r2SCAN gives Al at infinite dilution in Co1 Pt3 in No. 221 (remark: it replaces Co) a solution energy at the solubility limit of 0.23 eV and a volume change of 1.0 Å³ per solute atom. r2SCAN+rVV10 with HSE06 band edges gives a vacant Zn site in Se2 Te1 Zn3 in No. 9 (4a position (0.02, 0.24, 0.5), optimal growth conditions for forming this defect) a ΔH_f (E_F = E_VBM + E_g/2) of 0.98 eV.